Computed values

Th2Ni3 in Cmcm; PBE; magnetic moment: 0.00 μB per atom
KCl$_3$ in No. 205; r2SCAN+rVV10; magnetic moment: 0.00 μB per atom
ThNi$_2$Si$_2$ in No. 139; r2SCAN; magnetic moment: 0.00 μB per atom
LaSn$_2$O$_3$I in No. 51; r2SCAN+rVV10; magnetic moment: 0.00 μB per atom
Tm2Pd2Pb in P4/mbm; r2SCAN (remark: 4f moments left out); magnetic moment: 0.00 μB per atom
GaAsO$_4$ in No. 82; r2SCAN+rVV10; magnetic moment: 0.00 μB per atom
NaLuO$_2$ in No. 12; r2SCAN; magnetic moment: 0.00 μB per atom
CaTiBr$_6$ in No. 5; rev-vdW-DF2; magnetic moment: 0.00 μB per atom
ordered Ba$_{0.5}$Ca$_{0.5}$Se in No. 166; r2SCAN+rVV10; magnetic moment: 0.00 μB per atom
PaCF in No. 166; r2SCAN; magnetic moment: 0.00 μB per atom
Rb$_2$Pt$_3$Tl$_5$ in No. 166; r2SCAN; magnetic moment: 0.00 μB per atom
LaNiSi in P4/nmm; r2SCAN+rVV10; magnetic moment: 0.00 μB per atom
CsRu$_2$P$_2$ in No. 139; r2SCAN; magnetic moment: 0.00 μB per atom
ErZrRu2 in P4/mmm; r2SCAN (remark: 4f moments left out); magnetic moment: 0.00 μB per atom
SrSiO$_3$ in No. 221; r2SCAN; magnetic moment: 0.00 μB per atom
Y$_2$Ru$_2$Al in No. 71; r2SCAN; magnetic moment: 0.00 μB per atom
α-ThSiO$_4$; r2SCAN+rVV10; magnetic moment: 0.00 μB per atom
K$_2$Ni$_3$S$_2$ in No. 166; PBE; magnetic moment: 0.00 μB per atom
Hf$_9$Pb$_4$C$_6$ in No. 166; r2SCAN+rVV10; magnetic moment: 0.00 μB per atom
Ba$_4$ScRh$_5$ in No. 65; r2SCAN (remark: the magnetic order is undecided); magnetic moment: 0.05 μB per atom
hexagonal NiSe; r2SCAN; magnetic moment: 0.00 μB per atom
Ca$_3$Co$_2$Al$_4$Si$_7$ in No. 164; r2SCAN; magnetic moment: 0.00 μB per atom
HfSeS in No. 10; r2SCAN+rVV10; magnetic moment: 0.00 μB per atom
Y$_2$CAt$_2$ in No. 166; r2SCAN+rVV10; magnetic moment: 0.00 μB per atom
PbLu$_2$Se$_4$ in No. 62; r2SCAN+rVV10; magnetic moment: 0.00 μB per atom
YOF in No. 215; r2SCAN; magnetic moment: 0.00 μB per atom
ThRuSn in No. 62; r2SCAN; magnetic moment: 0.00 μB per atom
CaRhSi in No. 14; r2SCAN; magnetic moment: 0.00 μB per atom
Li$_2$SO$_4$ in No. 121; r2SCAN; magnetic moment: 0.00 μB per atom
CaAl12O19 in P63/mmc; r2SCAN; magnetic moment: 0.00 μB per atom
LuYTe3 in R-3; r2SCAN+rVV10; magnetic moment: 0.00 μB per atom
MgCd4Cl10 in R-3m; r2SCAN+rVV10; magnetic moment: 0.00 μB per atom